Calculated properties

When [Cr(C2H8N2)2(H2O)2]³⁺(aq) (octahedral, quartet, ligand bound by 4 amine N; ligand, in any protonation state: ethylenediamine) is calculated with ωB97M-V/SMD//B3LYP-D4 with no outer waters, the min. WBO(Cr–N_amine) is 0.38, the max WBI(Cr–N_amine) to the ligand is 0.43 and the Cr–O(water) Wiberg bond order is 0.30.